β-MoB2 (R-3m), at 2.5 GPa / PET-MAD-S 1.6 (machine-learned potential) (remark: without LO-TO splitting) / highest Γ-point phonon frequency 902 1/cm
SnSb$_{2}$S$_{2}$Te$_{2}$ (R3m), +1.6% uniaxial strain parallel to [1$\bar{1}$00] / rVV10 (remark: without LO-TO splitting) / highest Γ-point phonon frequency 220 1/cm